{"formula": "unsupported w-AlN(0001) film (P6_3mc, 6 cation layers)", "case": "2×2 cell, with 1 × (F⁻ added on the positive face and H⁺ added on the negative face) per 33 Å² cell, faces named by its polarization as cut", "xc": "r2SCAN+rVV10", "remark": "not checked against measurements; the film left that phase as it relaxed, and what it became depends on the search", "effective coordination number in cation layer 1 (counted from the polarization's positive face)": 3.5, "effective coordination number in cation layer 2 (counted from the polarization's positive face)": 3.9, "effective coordination number in cation layer 3 (counted from the polarization's positive face)": 3.9, "effective coordination number in cation layer 4 (counted from the polarization's positive face)": 3.9, "effective coordination number in cation layer 5 (counted from the polarization's positive face)": 3.9, "effective coordination number in cation layer 6 (counted from the polarization's positive face)": 3.6}
{"formula": "4-cation-layer rutile (P42/mnm) TiO2(110) slab in vacuum", "case": "1 × (one O → 2 Cl) per face, 2×1 cell, 38 Å²", "xc": "r2SCAN+rVV10", "remark": "not checked against measurements", "effective coordination number in cation layer 1 (counted from the surface, mean of both faces)": 5.3, "effective coordination number in cation layer 2 (counted from the surface, mean of both faces)": 5.8}
{"formula": "Pbcn Hf0.5Zr0.5O2 (011) slab in vacuum (8 cation layers)", "case": "Miller indices referred to a 4.9 × 5.7 × 5.2 Å cell, alternating Hf and Zr planes, 3 H2O adsorbed per 38 Å² cell on each surface", "xc": "r2SCAN+rVV10", "remark": "not checked against measurements; sensitive to the arrangement of H", "effective coordination number in cation layer 1 (counted from the face with the higher vacuum level)": 5.6, "effective coordination number in cation layer 2 (counted from the face with the higher vacuum level)": 5.7, "effective coordination number in cation layer 3 (counted from the face with the higher vacuum level)": 5.8, "effective coordination number in cation layer 4 (counted from the face with the higher vacuum level)": 5.8, "effective coordination number in cation layer 5 (counted from the face with the higher vacuum level)": 5.8, "effective coordination number in cation layer 6 (counted from the face with the higher vacuum level)": 5.8}